formula, space group, system, functional, remark, result
TmInN2, R-3m, -, r²SCAN+rVV10, 4f moments left out, net spin moment 0.00 Bohr magnetons per atom
BeCo2O4, #227, -, r²SCAN+U, -, shear modulus 148 GPa; Young's modulus E 371 GPa
rubidium hexafluoroplatinate(IV), #164, -, r²SCAN0, -, low-frequency dielectric constant 5.5
RbIrTaO6, #44, temperature: 300, Boltzmann equation in r²SCAN, -, mode-averaged phonon linewidth normalized by frequency at 300 K with the r2SCAN meta-GGA 4.4 %; off-diagonal share of the lattice thermal conductivity at 300 K from r2SCAN Boltzmann transport 25.52 %